Simulation summary

Task: estimate the PW6B95-D3(BJ)//ωB97X-D3(BJ) result for the vapor-phase ligand metathesis of ReF₆ with Si₂H₆ giving ReHF₅ and SiH₃SiH₂F (remark: not checked against measurements; strong spin-orbit coupling is left out).
Answer: 298 K activation enthalpy for the doublet channel measured from the separated-reactant asymptote 65.0 kJ/mol

Task: estimate the r2SCAN result for an O atom (bonded to 2 In and 1 Ga at 1.81 to 2.11 Å) in amorphous In-Ga-Zn-O (In:Ga:Zn = 1:2:1) (quenched structure 4, no defects) (remark: such values missed their lab check; a learned potential made the glass).
Answer: ¹⁷O quadrupole coupling C_Q (eQV_zz/h) 4.52 MHz and quadrupole asymmetry parameter η 0.72

Task: estimate the transition-state theory on r2SCAN+rVV10 result for a lone molybdenum adatom on the graphene surface (remark: this method missed its lab check on barriers; functionals disagree on its spin; only a scale, as the barrier is under 3 kT).
Answer: hop frequency per pathway in the easiest direction at 25 °C 3.4e+11 s⁻¹, hop frequency per pathway in the easiest direction at 100 °C 3.6e+11 s⁻¹, hop frequency per pathway in the easiest direction at 250 °C 3.9e+11 s⁻¹ and hop frequency per pathway in the easiest direction at 400 °C 4.1e+11 s⁻¹

Task: estimate the PBEsol ΔSCF on r2SCAN+rVV10 geometries result for a C atom (in C9H24HfN3O3; bonded to 2 H, N and C; one of 2 alike) of the adsorbed product of the step O-Hf(NEtMe)3* + O3 → O-Hf(NEtMe)2(NMeCHMe-OOOH)* (earlier: Hf(NEtMe)4 binds at O-H and loses NEtMe as HNEtMe) on α-cristobalite SiO2(101) with 4.9 single silanols per nm² (coverage 0.61 per nm²) (remark: its lab check passed, but had no case like this; the product may have lower forms).
Answer: C 1s binding energy (referenced to the vacuum level of the adsorbate-free surface, calibrated to one measured line) 290.75 eV

Task: estimate the r2SCAN with HSE06 band edges + a polaron self-interaction correction result for a Mg dopant on a Si site in 4H-carborundum (substitutional 2a site bonded to 4 C, mean bond length at the site 1.88 Å, chemical-potential limit that minimises the formation energy, μ_Mg − μ_Mg(elemental) = -0.01 eV, μ_Si − μ_Si(elemental) = -0.59 eV) (remark: a lower state may be missing; not checked against measurements).
Answer: formation energy at the VBM for charge state -1 4.94 eV

Task: estimate the r2SCAN+rVV10 result for the reaction MoCl4* → MoCl3* + Cl* (further dissociation; following MoCl5 → MoCl4* + Cl*; the grafted Mo is bonded to three Cu of the surface) on unpassivated Cu(111) surface (surface supercell of 0.88 nm²) (remark: the saddle may be that of another motion).
Answer: net Bader charge of the reacting Cu atom at the saddle point 0.15 e, net Bader charge of the reacting Mo atom at the saddle point 1.24 e and net Bader charge of the reacting Cl atom at the saddle point -0.55 e

Task: estimate the PBEsol result for an unsupported 2.97-nm-thick nanosheet with (0001) faces, made of cobalt metal in P6₃/mmc (15 monolayers, 300 K, transport along [1-100]) (remark: not checked against measurements).
Answer: ballistic conductance per unit width 42.9 G₀/nm, Sharvin conductance per unit cross section GSh/A 1.12 ×10¹⁵ S/m², bulk-normalized ballistic conductance per area 1.03, conductivity relative to bulk at the same constant relaxation time 1.02 and majority-spin fraction of the ballistic conductance 42 %

Task: estimate the CCSD(T)//ωB97X-D3(BJ) result for gaseous Rh(CO)(PF3) (name: carbonyl(trifluorophosphine)rhodium) (remark: not checked against measurements).
Answer: vertical ionization energy 8.24 eV, adiabatic ionization energy 7.59 eV, vertical electron affinity 1.71 eV, adiabatic electron affinity (EA_a) 2.40 eV and vertical detachment energy of the anion 3.06 eV

Q: What does r2SCAN+rVV10 give for wurtzite AlN co-doped with Mg (8.33% of cation sites) and Si (8.33% of cation sites) ((0001) film, -2% biaxial strain, one Al₄₀Mg₄Si₄N₄₈ SQS, single-domain)?
A: The frozen-ion piezoelectric constant e33 is -0.51 C m⁻², the internal-relaxation part of the piezoelectric stress coefficient e33 is 1.65 C m⁻² and the C33 (clamped-ion) is 514 GPa.

Q: What does rev-vdW-DF2 give for an adlayer of AlCl on Pt(111) (1.29 nm² cell) (remark: the surface itself rearranges; lies above a mixture of thinner and denser layers in rev-vdW-DF2)?
A: The Φ at 11.7 adsorbates per nm² is 4.83 eV and the mean Bader charge per adsorbate at 11.7 per nm² is 1.32 e.

Task: estimate the rev-vdW-DF2 result for MoO₂Cl₂(ads) on Mo(111) (remark: some starts fell apart, so it may be short-lived).
Answer: adsorption zero-point energy difference, adsorbed minus free state 0.01 eV, Bader charge on the adsorbate (net) -2.15 e, ΔΦ upon adsorption (1 adsorbate per 1.2 nm²) 0.29 eV and harmonic ν_max of the adsorbate 633 cm^-1

Task: estimate the rev-vdW-DF2 result for SiOC(CF3)(CHC(CF3)(O)) adsorbed on Ir(211).
Answer: largest C-F bond length inside the adsorbate 1.36 Å

Task: estimate the ωB97M-V/SMD//B3LYP-D4 with no outer waters result for the neutral complex [WO₂Cl(OH)(H₂O)₂] in water (distorted octahedral, S = 0).
Answer: intrinsic atomic orbital (IAO) charge of the W atom 1.95 e, IAO charge on the Cl ligand -0.51 e, average H2O ligand charge (IAO) 0.15 e, mean intrinsic atomic orbital (IAO) charge per oxo group -0.67 e, IAO fragment charge of the hydroxido ligand -0.39 e and highest IAO charge on any H atom 0.441 e

Task: estimate the ωB97M-V//PBE0-D3(BJ) result for the gas-phase reaction Ga(guan) → Ga + guan (guan: N,N'-diisopropyl-2-dimethylamidoguanidinato) (remark: not checked against measurements; unsure, as CCSD(T) disagrees).
Answer: bond dissociation energy at 298 K (as an enthalpy) 357.8 kJ/mol, ΔG (298 K, 1 bar) 316 kJ/mol, ΔG (500 K, 1 bar) 287 kJ/mol and ΔG (700 K, 1 bar) 257 kJ/mol

Task: estimate the transition-state theory on rev-vdW-DF2//r2SCAN+rVV10 (no better than guessing on published processes) result for the initial uptake of MoCl5 after the inhibitor tris(dimethylamino)(methyl)silane (100 Pa; a layer with a one-molecule gap in each cell wherever it stays) on bare Mo(110) versus amorphous Si₃N₄ with 4.3 NH₂ and 4.3 NH per nm² (precursor supplied at 10 Pa) (remark: this method missed its lab check on sticking probabilities; first steps on ideal surfaces, not a film's selectivity; one patch of a glass that a learned potential made; the slab has a lower form; this approach missed its lab check on selectivity; uptake on Mo(110) may be too high; uptake on Si3N4 may be too high).
Answer: log10 uptake rate on Mo(110) minus log10 uptake rate on Si₃N₄ at 250 °C 0.0 and log10 uptake rate on Mo(110) minus log10 uptake rate on Si₃N₄ at 400 °C 0.5

Task: estimate the r2SCAN with semicore states result for a Zn atom (bonded to 4 O at 1.91 to 2.01 Å) in low-density a-InGaZnO₄ (ρ = 5.24 g/cm³) (quenched structure 7, no defects) (remark: such values missed their lab check; a learned potential made the glass).
Answer: electric quadrupole interaction constant C_Q(⁶⁷Zn) 29.5 MHz